Calculated properties

crystal	space group	case	functional	remark	result
trigonal NbSiC2	P3m1	-	PET-OMAD-S (machine-learned potential)	without LO-TO splitting	highest-frequency Γ mode without LO–TO splitting 816 1/cm
tetragonal In2PAs	P-4m2	-	HSEsol	-	computed E_gap 0.54 eV
trigonal In2GaAsSb2	P3m1	-	PET-MAD-S 1.6 (machine-learned potential)	-	ΔH_f -0.26 eV atom⁻¹
FeB-type ZrSi	-	lattice fixed to that of ZrGe	DFT (PBEsol)	-	mean nearest-neighbor separation 2.648 Å; avg. NN distance at the Si site (9 neighbors) 2.752 Å